DFT results

## hydroxylated monoclinic HfO2(-111) slab carrying 2.3 bridging and 2.3 terminal OH groups per square nanometer, band of the bend of OH bonded to two Hf (the higher in wavenumber of 2 such; 3 modes per cell) at the reacting site before the step O-H* + TiCl4 → O-TiCl3* + HCl, A_cell = 1.3 nm²
rev-vdW-DF2 results
remark: not checked against measurements
infrared intensity (per cell, field normal to the surface): 2.8 km/mol

## amorphous SiO2 surface carrying 4.1 × 10¹⁴ OH/cm², band of the antisymmetric C-H stretch of CH2 bonded to C and N (the lower in wavenumber of 2 such; one mode per cell) at the reacting site before the step O-H* + (O)2Hf(NEtMe)2* → (O)3Hf(NEtMe)* + HNEtMe (earlier: Hf(NEtMe)4 binds at O-H and loses NEtMe as HNEtMe, then the grafted group loses NEtMe as HNEtMe to another O-H), A_cell = 1.5 nm²
GGA-PBEsol results
remark: not checked against measurements; one small patch, and a learned potential made the glass
infrared intensity (per cell, field normal to the surface): 2.2 km/mol

## β-Si3N4(0001) surface terminated with 6.0 NH2 and 6.0 NH per nm², band of the antisymmetric N-H stretch of weakly hydrogen-bonded NH2 bonded to Si (7 modes per cell) at the reacting site before the step N-H* + HfI4 → N-HfI3* + HI, A_cell = 1.5 nm²
r2SCAN+rVV10 results
remark: not checked against measurements
infrared intensity (per cell, field normal to the surface): 26 km/mol

## hydroxylated α-Al2O3(0001), with 15.3 bridging OH per nm², band of the O-H stretch of OH bonded to two Al (the higher in wavenumber of 2 such; 2 modes per cell) at the reacting site before the step O-H* + RuCp2 → O-Ru(C5H5)* + CpH, 1.4 nm² cell
rev-vdW-DF2 results
remark: not checked against measurements
infrared intensity (per cell, field normal to the surface): 20 km/mol

## clean, 2×1-reconstructed (001) face of silicon, band of the wag of SiH2 bonded to C and Si (mixed with the rock of CH3 bonded to Si; Si-C stretch of CH3 bonded to Si; one mode per cell) at the reacting site after the step SiH3CH3(g) → SiH2CH3* + H* (at the two atoms of one dimer (bare Si and bare Si)), A_cell = 2.4 nm²
rev-vdW-DF2 results
remark: not checked against measurements; the product may have lower forms
infrared intensity (per cell, field normal to the surface): 8.6 km/mol

## amorphous InGaZnO4 surface carrying 6.9 × 10¹⁴ OH/cm², band of the Si-O stretch of O bonded to Ga and Si (one mode per cell) at the reacting site before the step O-Si(SiCl3)Cl2* + H2O → O-Si(SiCl3)Cl(OH)* + HCl (earlier: Si2Cl6 binds at O-H and loses Cl as HCl; SiCl3 = trichlorosilyl), A_cell = 1.2 nm²
GGA-PBEsol results
remark: not checked against measurements; one small patch, and a learned potential made the glass; rough, from few k-points
infrared intensity (per cell, summed over both in-plane directions): 470 km/mol

## bare Ru(0001), band of the bend of SiH bonded to three Ru (mixed with the antisymmetric stretch of H bonded to Ru and Si; symmetric stretch of H bonded to Ru and Si; the higher in wavenumber of 2 such; one mode per cell) at the reacting site before the step SiH3* → SiH2* + H* (earlier: SiH4 dissociates at its bond to H), 1.0 nm² cell
r2SCAN+rVV10 results
remark: not checked against measurements; other bonds also changed, which the equation doesn't show
infrared intensity (per cell, field normal to the surface): 0.0 km/mol

## pristine Rh(111) slab, band of the scissor of CH2 bonded to C and Zn (one mode per cell) at the reacting site after the step ZnEt2 → ZnEt* + Et*, A_cell = 1.0 nm²
r2SCAN+rVV10 results
remark: not checked against measurements; the product may have lower forms
infrared intensity (per cell, field normal to the surface): 0.4 km/mol

## bare m-ZrO2(-111), band of the skeletal bend at N bonded to two C and two Zr (mixed with the rock of CH3 bonded to N; the higher in wavenumber of 2 such; one mode per cell) at the reacting site after the step SiMe3(NMe2) → SiMe3* + NMe2*, A_cell = 1.3 nm²
r2SCAN+rVV10 results
remark: not checked against measurements; the product may have lower forms
infrared intensity (per cell, field normal to the surface): 2.9 km/mol

## AlN(10-10) with 1 ML NH2 atop surface Al and 1 ML H atop surface N (one per site), band of the N-H stretch of weakly hydrogen-bonded NH bonded to Al and Hf (one mode per cell) at the reacting site after the step N-H* + Hf(NMe2)4 → N-Hf(NMe2)3* + HNMe2, A_cell = 0.9 nm²
GGA-PBEsol results
remark: not checked against measurements; the product may have lower forms
infrared intensity (per cell, field normal to the surface): 0.4 km/mol

## pristine Mo(110) slab, band of the antisymmetric C-H stretch of CH3 bonded to three Mo (one mode per cell) at the reacting site before the step Me* → CH2* + H* (earlier: Me is adsorbed alone), A_cell = 1.1 nm²
rev-vdW-DF2 results
remark: not checked against measurements
infrared intensity (per cell, field normal to the surface): 0.0 km/mol

## (2×1)-reconstructed Ge(100) surface with each dimer capped by one SH and one H and all SH on the same side of the row, band of the bend of GeH bonded to three Ge (8 modes per cell) at the reacting site after the step S-H* + HfCl4 → S-HfCl3* + HCl, A_cell = 1.3 nm²
rev-vdW-DF2 results
remark: not checked against measurements; the product may have lower forms
infrared intensity (per cell, field normal to the surface): 1.4 km/mol